When Fe6Co5Ni (space group Pmmm) (+1.6% uniaxial strain along [010]) is calculated with GGA-PBE, the atomic volume is 12 Å³ per atom.

We ran GGA-PBEsol on TiTaAg2 (space group P4/mmm) and found that its calculated bandgap energy is 0.0 eV.

We ran GGA-PBEsol on RuIrCo (space group P3m1) and found that its unit-cell parameter a is 2.643 Å, its cell length c is 6.323 Å, its density is 15.29 g/cm^3, its average nearest-neighbor distance ⟨dNN⟩ is 2.553 Å, its shortest Ir–neighbor distance in the first coordination shell is 2.591 Å and its distance from iridium to the furthest atom in its first coordination sphere is 2.683 Å.

When KLaTi2O6 (space group Amm2) (+1% biaxial strain in the (001) plane) is calculated with GGA-PBEsol, the unit-cell parameter a is 7.877 Å, the length of lattice vector b is 5.547 Å, the cell length c is 5.457 Å, the density is 5.149 g/cm^3, the average nearest-neighbor distance ⟨dNN⟩ is 2.084 Å and the shortest La–neighbor distance in the first coordination shell is 2.633 Å.